RbK₂YI₆ (No. 148) by TPSSh => enthalpy of mixing ΔH_mix from the R-3 end members Rb₃YI₆ and K₃YI₆ 1.268 meV per atom